Simulation summary

With DFT-r2SCAN, we obtain for V<sub>H</sub><sup>×</sup> (site 2 of 2) in H<sub>2</sub>HfTe (R3m, rhombohedral) (64-atom cell) a mean outward relaxation of the nearest neighbours around the defect of -0.074 Å and a greatest distance moved by any host atom of 0.240 Å.

With DFT-r2SCAN, we obtain for Ge<sub>Si</sub><sup>×</sup> in ordered Ge<sub>0.9</sub>Si<sub>0.1</sub> (I-4, tetragonal) (40-atom cell, Si-rich) a defect formation energy of 0.0 eV.

With GAM, we obtain for Pt2AuZn6 (C2/m) a density of electronic states g(E) within roughly 0.4 eV on either side of the Fermi level of 0.271 states/eV per atom.

With DFT-PBEsol, we obtain for the (110) surface plane of CoNiPt<sub>2</sub> (P4/mmm, tetragonal) (5.7 Å film) a total magnetic moment per atom of 0.8 μB/atom.

With DFT-HSE06, we obtain for Rb2VF2Br4 (I4/mmm) a calculated electronic band gap of 2.4 eV.

With HSE06+D3(BJ), we obtain for a freestanding sheet of GeTe<sub>3</sub>Ti (R-3, rhombohedral) (1 layer) (remark: doubtful: it includes the strain energy of another functional's geometry) an enthalpy of formation of -0.3 eV/atom.

Calculations on ZrNb2C3 (Immm) with DFT-HSE06 (remark: doubtful: it includes the strain energy of another functional's geometry) yield an enthalpy of formation of -0.8 eV/atom.

With DFT-r2SCAN, we obtain for Pb<sub>Sb</sub> in Co<sub>3</sub>La<sub>3</sub>Sb (P6<sub>3</sub>/m, hexagonal) (1 in 4) a mean distance between the dopant and its 9 nearest neighbours of 3.498 Å and a relative variation of the volume per atom of 0.999 %.

With DFT-PBEsol, we obtain for Sb substituting for In (6-fold site) in Pt2In3 (P-3m1) (1 in 18) a density of electronic states g(E) within roughly 0.4 eV on either side of the Fermi level of 0.280 states/eV per atom.

With BEEF-vdW, we obtain for a neutral V interstitial in Ca2VN3 (Cmc21) (36-atom cell) a calculated largest gap near E<sub>F</sub> of 0.933 eV and a calculated energy gap between occupied and unoccupied states of 0.207 eV.

With PET-OMat-S (machine-learned potential), we obtain for the (100) surface plane of Cu<sub>5</sub>Sn (Cmmm, orthorhombic) (3.8 Å film) a surface energy per unit area of 1.2 J m⁻².

With PET-OMat-S (machine-learned potential), we obtain for the (010) surface plane of As<sub>2</sub>Mo (C2/m, monoclinic) (4.9 Å film) a surface energy per unit area of 1.3 J m⁻².

With DFT-HSE06, we obtain for the (110) surface plane of Fe<sub>5</sub>PdPt<sub>4</sub> (P4/mmm, tetragonal) (7.6 Å film) (remark: doubtful: it includes the strain energy of another functional's geometry) a surface energy per unit area of 1.9 J m⁻².

With DFT-PBEsol, we obtain for Fe substituting for Au in delta-AuSn (P63/mmc) (1 in 16) a density of electronic states g(E) within roughly 0.4 eV on either side of the Fermi level of 0.394 states/eV per atom, a spin polarization near E<sub>F</sub> of -18.70 %, a total spin moment per cell of 2.133 μ_B and a largest atomic spin magnetic moment of 2.077 μ_B.

Calculations on V<sub>Na</sub><sup>×</sup> (site 2 of 2) in BiBr<sub>6</sub>KNa<sub>2</sub> (R3, rhombohedral) (30-atom cell) with SCAN+rVV10 yield a total spin moment per cell of 1 μ_B and a largest atomic spin magnetic moment of 0.081 μ_B.

With DFT-HSE06, we obtain for CuIr<sub>2</sub>Sc<sub>3</sub> (Cmmm, orthorhombic) a calculated electronic band gap of 0.0 eV.